Computed values

Task: estimate the r2SCAN+rVV10 result for trigonal CrSeI (space group P3m1, no. 156).
Answer: energy relative to the most stable decomposition products 46 meV per atom

Task: estimate the r2SCAN result for trigonal Fe6Rh2Pt (space group P-3m1, no. 164) (remark: with spin-orbit coupling).
Answer: energy relative to the most stable decomposition products 31 meV per atom

Q: What does r2SCAN give for V3Mn2Fe (space group P-3m1)?
A: The energy relative to the most stable decomposition products is 5 meV per atom and the DOS(EF) is 0.51 per eV per atom.

Q: What does r2SCAN give for cubic Na2OsF7 (space group Fd-3m, no. 227)?
A: The energy relative to the most stable decomposition products is 28 meV per atom.

Task: estimate the r2SCAN result for monoclinic Li2TaO3 (space group Pc, no. 7).
Answer: energy relative to the most stable decomposition products 20 meV per atom

Task: estimate the r2SCAN+U result for orthorhombic BaCu2O3 (space group Pnma, no. 62).
Answer: energy relative to the most stable decomposition products 25 meV per atom

Q: What does r2SCAN give for tetragonal La2YFe4Rh2Si6 (space group I4/mmm, no. 139)?
A: The energy relative to the most stable decomposition products is 32 meV per atom and the DOS(EF) is 0.39 per eV per atom.

Q: What does r2SCAN give for tetragonal MgIn (space group I41/a, no. 88)?
A: The energy relative to the most stable decomposition products is 43 meV per atom and the DOS(EF) is 0.33 per eV per atom.

Task: estimate the r2SCAN result for Al2TaO5 (space group P1).
Answer: energy relative to the most stable decomposition products 69 meV per atom

Q: What does r2SCAN+rVV10 give for Th3IrH4O4 (space group Amm2)?
A: The energy relative to the most stable decomposition products is 29 meV per atom and the DOS(EF) is 0.24 per eV per atom.

Task: estimate the r2SCAN result for monoclinic Be2GaAl5Si2N10 (space group P21, no. 4).
Answer: energy relative to the most stable decomposition products 28 meV per atom

Q: What does r2SCAN+rVV10 give for triclinic Y2ZnNiSe5 (space group P1, no. 1)?
A: The energy relative to the most stable decomposition products is 55 meV per atom, the E_coh per atom is 4.63 eV per atom and the DOS(EF) is 0.05 per eV per atom.

Task: estimate the r2SCAN result for orthorhombic Ir3O5 (space group Pmn21, no. 31).
Answer: energy relative to the most stable decomposition products 51 meV per atom and DOS(EF) 0.53 per eV per atom

Q: What does r2SCAN give for LaGaO2 (space group P21)?
A: The energy relative to the most stable decomposition products is 64 meV per atom and the DOS(EF) is 0.07 per eV per atom.

Q: What does r2SCAN give for hexagonal MoTcP2 (space group P-6m2, no. 187)?
A: The energy relative to the most stable decomposition products is 40 meV per atom and the DOS(EF) is 0.42 per eV per atom.

Task: estimate the r2SCAN+rVV10 result for tetragonal Ba3Mn2Cu4As2Te4 (space group I4/mmm, no. 139).
Answer: energy relative to the most stable decomposition products 117 meV per atom

Q: What does r2SCAN give for trigonal Zn3In2O4 (space group P-3m1, no. 164)?
A: The energy relative to the most stable decomposition products is 13 meV per atom.

Q: What does r2SCAN+rVV10 give for TlHg3O2F3 (space group P63mc)?
A: The energy relative to the most stable decomposition products is 81 meV per atom.

Q: What does r2SCAN+rVV10 give for trigonal InGeSb (space group P3, no. 143)?
A: The energy relative to the most stable decomposition products is 49 meV per atom.

Task: estimate the r2SCAN+U+rVV10 result for FeWCl6 (space group Pmma) (remark: with spin-orbit coupling).
Answer: energy relative to the most stable decomposition products 86 meV per atom

Task: estimate the r2SCAN result for Ir2FeAl (space group P4/mmm) (remark: with spin-orbit coupling).
Answer: energy relative to the most stable decomposition products 31 meV per atom

Task: estimate the r2SCAN result for orthorhombic Ag2InGe (space group Pmma, no. 51).
Answer: energy relative to the most stable decomposition products 126 meV per atom, E_coh per atom 2.92 eV per atom and DOS(EF) 0.31 per eV per atom

Task: estimate the r2SCAN result for AlRhZrO5 (space group P21/c).
Answer: energy relative to the most stable decomposition products 64 meV per atom

Task: estimate the r2SCAN result for CsRbAu2 (space group R-3m) (remark: with spin-orbit coupling).
Answer: energy relative to the most stable decomposition products 81 meV per atom

Q: What does r2SCAN give for hexagonal Zr3Fe3BeSi2 (space group P-62m, no. 189)?
A: The energy relative to the most stable decomposition products is 53 meV per atom and the DOS(EF) is 0.39 per eV per atom.

Q: What does r2SCAN give for monoclinic Ba2InF7 (space group P21/c, no. 14)?
A: The energy relative to the most stable decomposition products is 6 meV per atom.

Q: What does r2SCAN+U give for HoCr2O5 (space group P21/c)?
A: The energy relative to the most stable decomposition products is 18 meV per atom.

Task: estimate the r2SCAN result for VPdAu (space group Imm2).
Answer: energy relative to the most stable decomposition products -13 meV per atom

Task: estimate the r2SCAN+rVV10 result for monoclinic Re2BrCl7 (space group P2/c, no. 13).
Answer: energy relative to the most stable decomposition products 1 meV per atom

Task: estimate the r2SCAN result for rhombohedral NbMn6Os3 (space group R32, no. 155).
Answer: energy relative to the most stable decomposition products 53 meV per atom and DOS(EF) 0.61 per eV per atom

Task: estimate the r2SCAN result for monoclinic Y4MnN5 (space group C2/m, no. 12).
Answer: energy relative to the most stable decomposition products 4 meV per atom

Task: estimate the r2SCAN result for Mg3IrO6 (space group R-3).
Answer: energy relative to the most stable decomposition products 27 meV per atom